Computed values

Q³ α-cristobalite SiO2(101) surface (4.9 SiOH nm⁻²), band of the rock of CH3 bonded to C (mixed with the C-C stretch of CH3 bonded to C; the 2nd highest in wavenumber of 3 such; one mode per cell) at the reacting site after the step O-H* + SiMe3(OEt) → O-SiMe2(OEt)* + CH4, 1.6 nm² supercell by DFT-PBEsol (remark: such values missed their lab check in r2SCAN+rVV10; the product may have lower forms) => vibrational frequency in the harmonic approximation 1094 1/cm